{"formula": "ordered MgSn0.5Si0.5N2", "sg": "I-4, no. 82", "case": "(001) in-plane biaxial strain of -1.5%", "xc": "PBEsol", "static dielectric constant ε0": 9.4}
{"formula": "VFe2Pd6", "sg": "Fmmm, no. 69", "case": "ε_[001] = -3%, uniaxial", "xc": "PBEsol", "remark": "doubtful", "net magnetic moment μ [μB per atom]": 0.59}